Simulation summary

Hf4AlAs in I422, #97
functional: DFT (r2SCAN)
ε1 at 633 nm: 6.2
ε″(633 nm): 18

Pd2Ag4Au5 in C2/m
functional: DFT (r2SCAN)
ε1 at 633 nm: -9.9
ε″(633 nm): 11

VRu2Ir6 in C2/m, #12
functional: DFT (r2SCAN)
ε1 at 633 nm: -20
ε″(633 nm): 45

LiMg2Ag in Fm-3m, #225
functional: DFT (r2SCAN)
ε1 at 633 nm: -8.4
ε″(633 nm): 2.1